Calculated properties

H2O adsorbed on Si-terminated IrSi(011) (axes b < a < c) precovered with 5.1 OH per nm² (slab cell with a surface area of 1.57 nm²) was studied in RPBE//rev-vdW-DF2 (remark: the same calculation in rev-vdW-DF2 missed its lab check on clean surfaces; it binds differently on the clean surface), where its adsorption energy difference from the bare surface (positive if weaker) equals 0.14 eV.
Within PBEsol ΔSCF on r2SCAN+rVV10 geometries, an F atom (bonded to Si, and to Hf of the surface; one of 3 alike) of intact adsorbed SiF4 on amorphous HfO2 with 6.7 F per nm² (coverage 0.84 per nm²) (remark: its lab check passed, but had no case like this; one small patch, and a learned potential made the glass; the surface is metastable, as it has a lower form; a bond of the surface opens) is found to have an EB(F 1s) (adsorbate-free surface E_vac = 0, calibrated to one experimental line) of 691.80 eV.
Within RPBE, C diffusion along the Σ3 (111)[1-10] symmetric tilt grain boundary in bcc Mo (remark: the same calculation in r2SCAN missed its lab check) is found to have a Q = E_f + Em along [1-10] (E_f = 0 if no defect must form) of 1.87 eV, a Q = E_f + Em along [11-2] (E_f = 0 if no defect must form) of 1.91 eV, an activation energy difference relative to bulk diffusion, along the easiest direction of 0.63 eV and an activation energy in the easiest direction minus the bulk value, plus the segregation energy of -1.59 eV.
Within HSE06 at r2SCAN's lattice, the C_O–Al_Zr pair in HfZrO4 in Pc, no. 7 (polar orthorhombic phase, Hf and Zr in alternate (001) planes, charge +3, at a 3-fold site of O, C1 symmetry, local vibrational mode: the 2nd highest of 3, an asymmetric O-C-O stretch) (remark: its lab check passed, but had no case like this) is found to have a harmonic frequency ω of 1332 cm-1.
Within HSE06-D3(BJ)//r2SCAN+rVV10, the reaction Sr(OiPr)* + F* + iPrOH(g) → Sr(OiPr)2* + HF(g) at a top Sr atom (originally bonded to 7 F) on SrF2 (111) (1.29 nm² slab cell) (remark: not checked against measurements) is found to have a reaction energy for uptake of the ligand of 0.55 eV.
Within ωB97X-D3(BJ), gaseous Cr(OAc)3⁺ (triplet, cation of: tris(acetato)chromium) is found to have a shortest Cr–O bond length (central atom to ligand) of 1.853 Å, a maximum Cr–O distance (central atom to ligand) of 2.002 Å, a smallest O–Cr–O valence angle of 67 ° and a maximum bond angle θ(O-Cr-O) of 164 °.
Within PBE0-D3(BJ)//ωB97X-D3(BJ), the gas-phase dissociative ionization e⁻ + Te(NMe2) → Te + NMe2⁺ (rearranged) + 2 e⁻ (remark: not checked against measurements) is found to have a 0 K thermochemical threshold energy of 7.77 eV.
The adsorbed product of the step N-H* + MgCp2 → N-Mg(C5H5)* + CpH on AlN(10-10) with one NH2 on each surface Al atom and one H on each surface N atom (at a coverage of 1.08/nm²) was studied in r2SCAN on r2SCAN+rVV10 geometries (remark: the product may have lower forms), where its vacuum-level shift upon adsorption (vs. the adsorbate-free surface) equals 0.51 eV.
Vacancy-mediated migration of vanadium in Ni2Al3 in P-3m1, no. 164 (occupying the Al lattice site, associated with a missing Al atom) was studied in DFT (r2SCAN), where its QTAIM charge of V in the ground-state configuration equals 1.05 e, its μ(V) in the lowest-energy state equals 0.99 μB, its relaxation volume Ω_rel of the lowest-energy state equals -2.3 Å3, its nearest vanadium-nickel separation in the lowest-energy state equals 2.37 Å and its nearest vanadium-aluminum separation in the lowest-energy state equals 2.83 Å.
substitutional Al replacing one N atom at a depth of 2.1 Å beneath the TiN(100) surface was studied in RPBE on rescaled rev-vdW-DF2 geometries (remark: the same calculation in rev-vdW-DF2 missed its lab check on pure metals; metastable, as a structure with a displaced host atom lies over 1 eV lower), where its ΔE_sub for Al replacing N, bulk Al and gas-phase NH3 − 3/2 H2 references equals 6.90 eV.
Within detailed balance with unit sticking on rev-vdW-DF2, CH2CO adsorbed on Ni/Si-terminated NiSi(010) (axes b < a < c) (remark: this method missed its lab check on binding energies) is found to have a log10 of the desorption rate constant in s⁻¹ at 200 °C of -7.9, a log10 of the desorption rate constant in s⁻¹ at 300 °C of -3.4 and a log10 of the desorption rate constant in s⁻¹ at 400 °C of -0.2.
Within HISS, V_O defect in amorphous In-Ga-Zn oxide, In/Ga/Zn = 2/1/2 (161-atom supercell, sample 1) (remark: a learned potential made the glass; not checked against measurements) is found to have a CTL (+2/0) depth from the CBM, most stable site at each charge of -0.38 eV.
Within LDA on r2SCAN+rVV10 geometries, a polar Pca2_1 Hf0.5Zr0.5O2(001) slab between the N faces of two TiN(111) electrodes shorted together (8 cation planes thick, ordered alloy, rock-salt TiN strained to fit the film, abrupt single-domain model, polarization counted from cubic fluorite, with 1 O added for each outermost cation at its top interface, at the top electrode) (remark: the same calculation in r2SCAN+rVV10 missed its lab check; an electrode reconstructed; sensitive to spin; includes any change in the interface's bonding) is found to have a Φn(P away from electrode) − Φn(P toward electrode) of 1.37 eV.
The Ir_i defect in 4H-SiC (4H polytype, charge 0, spin 1/2, about C1 symmetry, nucleus: Si with 4 C at 1.80 to 1.89 Å, 5.38 Å from the atom with the most spin) was studied in PBEsol on HSE06 geometries (remark: the isotropic part lacks core polarization), where its Fermi-contact hyperfine coupling a for silicon-29 equals -14.3 MHz and its anisotropic HF interaction constant b for ²⁹Si (defined by A∥ = a + 2b) equals -1.46 MHz.
Within rev-vdW-DF2 on r2SCAN+rVV10 geometries, the reaction Si-O + H2S → Si-SH + H-O of one molecule with one Si-O bond in amorphous HfSiO4 (at one 1.61 Å bond picked for a low transition state and for a low product, with the attacked Si bonded to 4 O, and the leaving O to 1 Si and 1 Hf at an angle of 137° to the bond) (remark: barely checked against measurements; a learned potential made the glass; other bonds change too; probably about 0.2 eV too low, to judge by coupled cluster on molecules; the search is unsure in glasses with a metal; the highest of 2 saddles; includes the molecule's move from another atom, where it may react more easily; the attacked bond doesn't fully break; a higher saddle may lie on the way) is found to have a barrier to reaction from the molecule's energetically most favourable state beside the bond of 0.57 eV.
An In atom (bonded to 5 O; 2.61 Å from the defect) at interstitial H (charge +1; as a hydroxyl; nearest metals Zn at 2.4 Å, Ga at 2.4 Å, In at 2.6 Å, In at 2.6 Å and In at 2.7 Å) in In-Ga-Zn oxide (amorphous, 1:2:1 metal atomic ratio) was studied in DFT (r2SCAN) (remark: such values missed their lab check, which had only other elements; a learned potential made the glass), where its quadrupole coupling constant C_Q of ¹¹⁵In equals -157 MHz and its ηQ equals 0.27.
the gas-phase oxidative addition CuCp + CH4 → CuH(CH3)Cp was studied in ωB97X-D3(BJ), where its Hirshfeld charge q_Cu in reactant 1 equals 0.42 e, its internuclear distance of the reacting C–H bond in the second reactant equals 1.10 Å, its second-reactant Mayer bond order for the C–H bond that undergoes reaction equals 1.00 and its C Hirshfeld charge (reactant 2) equals -0.17 e.
Within transition-state theory with Eckart tunneling on PBE0-D3(BJ)//ωB97X-D3(BJ), the gas-phase abstraction Ru(dmbd)(CO)3 + Br → Ru(CH3C(CH2)C(CH2)CH2)(CO)3 + HBr (dmbd: 2,3-dimethylbutadiene) (remark: not checked against measurements) is found to have a log10 k at 100 °C (high-pressure limit, k in cm³ molecule⁻¹ s⁻¹) of -12.8, a log10 k at 200 °C (high-pressure limit, k in cm³ molecule⁻¹ s⁻¹) of -12.7, a log10 k at 300 °C (high-pressure limit, k in cm³ molecule⁻¹ s⁻¹) of -12.6 and a log10 k at 400 °C (high-pressure limit, k in cm³ molecule⁻¹ s⁻¹) of -12.5.
Within r2SCAN+rVV10//rev-vdW-DF2, TaCl5 adsorbed on Al-terminated Al3Ta(110) precovered with 4.3 I per nm² (1.4 nm² cell) (remark: the same calculation in rev-vdW-DF2 missed its lab check on clean surfaces; it binds differently on the clean surface) is found to have an adsorption energy difference from the bare surface (positive if weaker) of 1.78 eV.
The Ge_Al–C_Al pair in alpha-Al2O3 in R-3c, no. 167 (lowest-energy structure taken separately for each charge) was studied in hybrid DFT (HSE06) (remark: the supercell may bias an open shell's anisotropy; not checked against measurements), where its thermodynamic transition level ε(+1/0) relative to the valence band maximum at a hydrostatic volumetric strain of -1.5% equals 4.772 eV, its thermodynamic transition level ε(+1/0) relative to the valence band maximum at a hydrostatic volumetric strain of +1.5% equals 4.727 eV, its (+1/0) charge transition level above the VBM at -2% biaxial strain in the (001) plane equals 4.894 eV, its ε(+1/0) − E_VBM under [100] uniaxial stress at -1% strain equals 4.773 eV and its ε(+1/0) − E_VBM under [100] uniaxial stress at +1% strain equals 4.687 eV.
one Se atom on freestanding graphene with a di-vacancy was studied in r2SCAN+rVV10 (remark: r2SCAN+rVV10 missed the one such barrier measured; bonds of the sheet break open; only between two bound sites, not for getting free), where its permeation barrier across the sheet relative to the landing site equals 0.12 eV.
the product complex of the gas-phase protolysis MnCp2 + HI → MnCpI + CpH (sextet) was studied in PW6B95-D3(BJ)//ωB97X-D3(BJ) (remark: not checked against measurements; a ground state's spin is unsure), where its relative enthalpy at 298 K (vs. separated reactants) equals -97.7 kJ mol⁻¹.
Within r2SCAN on HSE06 geometries, the Li_i–Li_Ga pair in wurtzite GaN in P6_3mc, no. 186 (charge 0, spin 1/2, about Cs symmetry, nucleus: N with 3 Ga at 1.94 to 1.97 Å and 1 Li at 1.96 Å, with the most spin) is found to have a ¹⁴N nuclear quadrupole coupling constant of 3.02 MHz and a net unpaired spin inside the atomic Voronoi polyhedron of 0.623 electrons.
Within r2SCAN+rVV10, the reaction P-O + HCl → P-Cl + H-O of one molecule with one P-O bond in BPSG dielectric containing three boron and two phosphorus atoms per 14 silicon atoms (represented by Si28B6P4O75) (one site chosen for a low-lying TS, bond length 1.57 Å, attacked P neighbors: 4 O, leaving O neighbors: 1 P + 1 Si, P–O–Si angle: 151°) (remark: the glass is a bond-switching model; other bonds change too; the highest of 3 saddles) is found to have a zero-point energy (ZPE) contribution to the transition state energy, referenced to the isolated molecule and the empty glass of 0.08 eV.